[r2SCAN+rVV10] BaCsCl3 (Cmcm): volumetric mass density = 3.42 g cm⁻³, signed distance to the hull of all other phases (positive above) = 68 meV per atom, energy of cohesion = 4.07 eV atom⁻¹
[DFT-PBE] WNb2Ta3Si2 (C2): volumetric mass density = 12.00 g cm⁻³, signed distance to the hull of all other phases (positive above) = 82 meV per atom, energy of cohesion = 7.37 eV atom⁻¹, N(EF) = 0.65 per eV per atom
[DFT-PBE] SnPd4 (I4/m): volumetric mass density = 11.16 g cm⁻³, energy of cohesion = 4.01 eV atom⁻¹, N(EF) = 0.51 per eV per atom
[r2SCAN+rVV10] HgYCsS3 (Cmcm): volumetric mass density = 5.11 g cm⁻³, signed distance to the hull of all other phases (positive above) = 2 meV per atom, energy of cohesion = 4.05 eV atom⁻¹
[DFT-r2SCAN] Zr3Ba3O6N2 (C2/m): volumetric mass density = 6.14 g cm⁻³, signed distance to the hull of all other phases (positive above) = 19 meV per atom, energy of cohesion = 6.55 eV atom⁻¹
[DFT-PBE] CaMnO3 (Pnma): volumetric mass density = 4.52 g cm⁻³, signed distance to the hull of all other phases (positive above) = 23 meV per atom, energy of cohesion = 5.33 eV atom⁻¹
[DFT-PBE] MgNiB (Pnma): volumetric mass density = 4.62 g cm⁻³, signed distance to the hull of all other phases (positive above) = 144 meV per atom, energy of cohesion = 4.30 eV atom⁻¹, N(EF) = 0.37 per eV per atom
[DFT-r2SCAN] CdAg2Zr (Fm-3m): volumetric mass density = 9.19 g cm⁻³, signed distance to the hull of all other phases (positive above) = -3 meV per atom, energy of cohesion = 3.22 eV atom⁻¹, N(EF) = 0.37 per eV per atom